Computed values

Y3GaAlN5 (R3m) was studied in r²SCAN, where its mean electron mass equals 0.24 m_e. tetragonal YSi2TaO8 (No. 119) was studied in HSE06, where its mean electron mass equals 1.94 m_e. Within WC, tetragonal TaRb2SCl5 (No. 107) (remark: doubtful) is found to have a mean electron mass of 1.80 m_e. monoclinic InRb2CsBr2Cl2 (No. 10) was studied in LDA, where its mean electron mass equals 0.68 m_e. monoclinic Rb2TeSOF4 (No. 8) was studied in r²SCAN, where its mean electron mass equals 0.95 m_e. Within AM05, cubic ordered Ni2Sn0.5Si0.5O4 (No. 216) (remark: doubtful: the gap is so narrow that the bands may be inverted) is found to have a mean electron mass of 0.57 m_e. Sc2GaAlN4 (C2/m) was studied in PBEsol (remark: doubtful), where its mean electron mass equals 0.43 m_e. cubic GaAuHf (No. 216) was studied in rSCAN, where its mean electron mass equals 0.41 m_e. Within PBEsol, monoclinic ordered Y2Sc0.5In0.5N3 (No. 6) is found to have a mean electron mass of 0.23 m_e. rhombohedral ordered AlP0.5As0.25Sb0.25 (No. 160) was studied in LDA (remark: doubtful: the gap is so narrow that the bands may be inverted), where its mean electron mass equals 0.33 m_e. Within mBJ, trigonal ZrBaSb2O8 (No. 164) is found to have a mean electron mass of 0.64 m_e. Within vdW-DF-cx, cubic AlPdTiLi (No. 216) is found to have a mean electron mass of 1.86 m_e. Within r²SCAN, tetragonal AgPN2 (No. 122) is found to have a mean electron mass of 0.48 m_e. Within LDA, scheelite lutetium orthoniobate (No. 88) is found to have a mean electron mass of 2.02 m_e. Within optB88-vdW, monoclinic ZnLiNaGeSe4 (No. 7) is found to have a mean electron mass of 0.27 m_e. Within rev-vdW-DF2, tetragonal ordered Zn0.5Cd0.25Hg0.25S (No. 111) is found to have a mean electron mass of 0.09 m_e. Within LDA, monoclinic Mo2YLaN6 (No. 6) is found to have a mean electron mass of 0.81 m_e. Within r²SCAN, monoclinic Ca4Ba2SeS5 (No. 12) (remark: doubtful) is found to have a mean electron mass of 0.43 m_e. Within PBEsol, orthorhombic SrNb2O6 (strontium metaniobate) (No. 55) (remark: doubtful: two programs disagree under PBEsol) is found to have a mean electron mass of 0.70 m_e. Within PBEsol, BaSrLuBiO6 (F-43m) is found to have a mean electron mass of 0.29 m_e. Within PBEsol, monoclinic LaHTe2 (No. 11) is found to have a mean electron mass of 0.76 m_e. monoclinic CuLi5O4 (No. 12) was studied in mBJ, where its mean electron mass equals 1.52 m_e. Within revTPSS, CdAl2Te4 (P-42m) is found to have a mean electron mass of 0.20 m_e. Within rev-vdW-DF2, triclinic ordered AlI0.5Cl0.5Br2 (No. 1) is found to have a mean electron mass of 0.90 m_e. monoclinic PbLiBr3 (No. 11) was studied in r2SCAN+rVV10, where its mean electron mass equals 0.62 m_e. monoclinic Sn5SrTe6 (No. 12) was studied in r²SCAN, where its mean electron mass equals 0.14 m_e. rhombohedral LuH2I (No. 166) was studied in optB88-vdW, where its mean electron mass equals 1.63 m_e. Within LDA, hexagonal CuBiO2 (No. 194) (remark: doubtful: the gap is so narrow that the bands may be inverted) is found to have a mean electron mass of 0.39 m_e. monoclinic ordered Zn0.5Cd0.5AlAsO (No. 4) was studied in r2SCAN+rVV10, where its mean electron mass equals 0.16 m_e. InGaAl2Sb3As (Cm) was studied in PBEsol (remark: doubtful), where its mean electron mass equals 0.05 m_e. rhombohedral Al6BP7 (No. 160) was studied in HSE06, where its mean electron mass equals 0.22 m_e. Within r²SCAN, Lu2Sc2S4BrCl3 (Fmm2) is found to have a mean electron mass of 1.58 m_e.